DFT results

one-shot HSE06 on r²SCAN+rVV10 orbitals and geometries run on a free-standing (100) film of 6 cation layers cut from polar orthorhombic (Pca21) HfO2, polar axis c, 1×2 cell, bare, doped with 2 Nd for Hf and 1 O vacancy per 51 Å² cell, dopants in the outermost cation layer (remark: the same calculation in r2SCAN+rVV10 missed its lab check; the doped film is only metastable; includes a lasting rearrangement of the host; the doped film is only metastable with the dopants in the middle; includes a rearrangement of a face with the dopants in the middle) finished: energy of segregation from the centre of the film (negative if favourable) = -0.884 eV per Nd